Simulation summary

Calculations on Ni-substituted polar orthorhombic HfO₂ with Ni on 6.25% of cation sites and 3.12% of the O sites vacant to compensate it (zero pressure, one Hf₃₀Ni₂O₆₂ SQS) with r²SCAN+rVV10 (remark: not checked against measurements) yield a unit-cell dimension a of 5.209 Å, a b-axis lattice parameter of 5.017 Å and a unit-cell parameter c of 5.057 Å.
With r²SCAN on HSE06 geometries, we obtain for the N interstitial (Nᵢ) in beta-SiC (3C polytype, charge +2, spin 1/2, about C2v symmetry, nucleus: Si with 3 C at 1.83 to 1.86 Å and 1 N at 1.85 Å, 1.85 Å from the atom with the most spin, mean of 2 alike) (remark: the isotropic part lacks core polarization) a ²⁹Si isotropic hf coupling (Axx + Ayy + Azz)/3 of 10.6 MHz and an anisotropic part b of the silicon-29 hyperfine interaction (where A∥ = a + 2b) of -0.31 MHz.
Calculations on near-interfacial V_O defect containing 2 added H atoms, a-Al₂O₃ on a-SiO₂ (1.2 angstroms inside the Al₂O₃ (amorphous) from interface 1) with r2SCAN meta-GGA (remark: one site in one model; a nearby site is lower; a lower state of another sort isn't counted; not checked against measurements) yield an Eb relative to 2 free H atoms (positive if bound), at fixed charge q = 0 of 5.98 eV and an E_bind(2 H) referenced to free atoms, positive for binding, at EF = EC of a-Al₂O₃ of 5.98 eV.
Calculations on CHCH(O)CHCHC(ads) → CCHCHCHO(ads) + CH(ads) on W(110) with r²SCAN+rVV10//rev-vdW-DF2 (remark: not checked against measurements) yield a reaction energy for separately adsorbed reactants and products of -1.15 eV.
Calculations on the reaction Si-H* + Ge2H6 → Si-GeH2(GeH3)* + H2 on Si(100)-(2×1), with one H on each dimer atom (1.18 nm² cell, gas at 10 Pa) with transition-state theory on r²SCAN+rVV10 (remark: this method missed its lab check on sticking probabilities; with estimated vibrations) yield a log10 of the frequency factor for reaction of the adsorbed molecule in s⁻¹ at 250 °C of 13.0 and a decadic logarithm of the rate coefficient in s⁻¹ for reaction out of the adsorbed state at 250 °C of -8.6.
Calculations on a substitutional Li impurity at the Zn site next to the F interstitial (Li_Zn–Fᵢ) in InGaZnO₄ (P2/m, monoclinic) (cation-ordered structure, lowest-energy configuration for each charge state) with HSE06 hybrid DFT (remark: the pair may not be bound; not checked against measurements) yield a minimum principal component of the elastic dipole tensor, charge state -2, Fermi level at the valence band maximum (positive for expansion) of -0.3 eV, an intermediate principal value of the force dipole tensor (elastic dipole, positive for dilation of the crystal) in the -2 charge state, EF at the valence band top of 10.3 eV and a highest elastic dipole principal value for the defect with charge -2, Fermi level at the top of the valence band (expansion positive) of 14.8 eV.
With PBE0-D3(BJ) on r²SCAN+rVV10 geometries, we obtain for one He atom in amorphous organosilicate dielectric (SiCOH) containing one -CH3 group per silicon atom (simulated as Si₂₂C₂₂O₃₃H₆₆) (lowest-energy site in one cell, centered 2.73 Å from the nearest atom of the pristine glass, shortest contact He–H 2.74 Å) (remark: not checked against measurements; the glass is a bond-switching model) a gas insertion energy E_ins (w.r.t. the free gas, negative for binding) of -0.04 eV.
Calculations on a Mo atom (bonded to 2 O and 2 Cl, and to 2 Al of the surface) of intact adsorbed MoO2Cl2 on Al(111) (clean surface) (coverage = 0.91/nm2) with RPBE ΔSCF on r²SCAN+rVV10 geometries (remark: its lab check passed, but had no case like this; partly dissociated, with a bond stretched by over 18%; its calibration, in a metal, may not carry over; at best metastable, as a reacted form is lower; less sure for a transition metal in a compound) yield a Mo 3d5/2 BE (vs. EF, one-point calibration to experiment) of 228.50 eV.
Calculations on the gas-phase dissociative electron attachment e⁻ + PH2(OiPr) → PH(OiPr) + H⁻ with CCSD(T)//ωB97X-D3(BJ) (remark: not checked against measurements) yield a 0 K thermochemical limit for the reaction of 2.54 eV.
With ωB97X-D3(BJ), we obtain for gaseous AlCl2 (name: aluminium dichloride) an aluminum–chlorine distance (centre to ligand) of 2.098 Å and an angle between two Al–Cl bonds of 118 degrees.
Calculations on decohesion at a (111) layer of vanadium atoms substituting for copper in Cu (Fm3̄m, cubic) (V areal density 4.52 nm⁻², i.e. 1 per 4 in-plane primitive cells, uncharged cell, interlayer spacing 2.06 Å at the cut) with r²SCAN+rVV10 on r²SCAN geometries (remark: not checked against measurements) yield a W_sep(with V) − W_sep(pure) per V atom for rigid cleavage of 0.15 eV, a maximum traction under rigid separation (estimated at the r2SCAN peak-traction opening) of 24.9 GPa and a relative change in cohesive strength vs. the pure crystal (estimated at the r2SCAN peak-stress separation) of 3.5 %.
With RPBE, we obtain for He hopping between interstitial positions in Rh (Fm3̄m, cubic) (path: the lowest for long-range travel) (remark: the same calculation in PBEsol missed its lab check) an activation volume for migration (positive when the barrier increases with pressure) of 1.0 Å^3, a minimum ∂Em/∂ε_biax over orientations, (111) plane, tensile strain positive of -76 meV/%, a rate of change of the diffusion barrier with equibiaxial tensile strain in the (111) plane, highest value over orientations of 30 meV/%, a lowest (signed) strain coefficient of the migration energy among orientations, under uniaxial tension along [100] of -11 meV/% and a max. dE_m/dε over orientations (uniaxial stress ∥ [100], tensile ε > 0) of 3 meV/%.
With HSE06 hybrid DFT, we obtain for missing O atom near the interface of amorphous HfO₂ with amorphous SiO₂ (0.3 angstroms inside the HfO₂ (amorphous) from interface 1) (remark: one site in one model; shallow levels aren't counted; a lower structure may be missing) a preferred charge state for a Fermi level at the valence band top of amorphous HfO₂ of 2 e and a defect charge state with the Fermi level at the conduction band edge of amorphous HfO₂ of 0.00 e.
Calculations on SiH₃F adsorbed on the Mo (110) facet with RPBE//rev-vdW-DF2 (remark: the same calculation in rev-vdW-DF2 missed its lab check on binding energies) yield a G_ads (harmonic), 10 Pa, 200 °C of -0.69 eV, a G_ads (harmonic), 10 Pa, 300 °C of -0.44 eV and a G_ads (harmonic), 10 Pa, 400 °C of -0.19 eV.
With r²SCAN-D4//rev-vdW-DF2, we obtain for solid Ga(dmae)2Cl (molecular crystal, space group Pna21, 4 formula units per primitive cell, an ordered model of a disordered crystal) (remark: the same calculation in rev-vdW-DF2 missed its lab check on differences between like compounds; melting and decomposition are ignored; this method overstates metal-organics' vapor pressures, on average over tenfold) a log₁₀[p_vap(25 °C)/Pa] of -1.1, a log₁₀[p_vap(75 °C)/Pa] of 1.3, a log₁₀[p_vap(125 °C)/Pa] of 3.1, a log₁₀[p_vap(175 °C)/Pa] of 4.5 and a temperature for a sublimation pressure of 1 Torr of 369 K.
Calculations on gaseous SiFBrI2⁻ (doublet, anion of: bromofluorodiiodosilane) with ωB97X-D3(BJ) yield a zero-point energy of 0.142 eV, a smallest harmonic wavenumber of 42 cm-1 and a largest harmonic wavenumber of 822 cm-1.